- PbLu2F8 (P-1): HSE06 hybrid DFT net magnetization 0.0 μ_B/atom
- Ca2FeH6 (Fm-3m): GGA-PBE net magnetization 0.0 μ_B/atom